DFT results

Ge, vanadium interstitial defect, at the measured lattice, charge +1, spin 2, about Td symmetry, nucleus: Ge with 4 Ge at 2.44 to 2.45 Å, 6.19 Å from the atom with the most spin, mean of 12 alike
functional: PBEsol on HSE06 geometries
remark: not a gapped ground state in this method; the isotropic part lacks core polarization
isotropic component of the germanium-73 hyperfine tensor: -2.39 MHz
⁷³Ge axial hyperfine parameter b (defined by A∥ = a + 2b): -0.03 MHz